Calculated properties

- Ag2InBSe4 in #82: DFT-PBEsol conduction-band effective mass 0.07 m_e
- Li2NaAuO in #123: SevenNet-l3i5+D3(BJ) (machine-learned potential) elastic tensor component C44 20.26 GPa, Voigt-Reuss-Hill Poisson ratio ν_VRH 0.247, isotropic aggregate VP 3.702 km s⁻¹, transverse wave speed cT in a polycrystalline solid 2.146 km s⁻¹, Debye temperature from elastic wave velocities 292.0 K
- ZnCN2 in #122, -1.5% strain applied along the [110] axis: DFT-PBEsol softest optical mode frequency at q = 0 (negative if unstable) 55.51 cm⁻¹, average ε∞ 3.726, mean long-wavelength refractive index 1.930
- KAuS in #63: MACE-MPA-0 (machine-learned potential) (remark: doubtful: it relaxed to a cell whose proportions differ from the given one's by over 8%; without LO-TO splitting) highest-frequency Γ mode without LO–TO splitting 340 cm⁻¹